Simulation summary

When the band of the Si-N stretch of NH2 bonded to Si (mixed with the motion of the slab's own bonds; the higher in wavenumber of 2 such; 4 modes per cell) at the reacting site before the step N-H* + SiMe3(NMe2) → N-SiMe3* + HNMe2 on amorphous Si3N4 with 4.3 NH2 and 4.3 NH per nm² (1.2 nm² cell) is calculated with PBEsol (remark: one small patch, and a learned potential made the glass), the average length of the stretching bonds is 1.737 angstrom.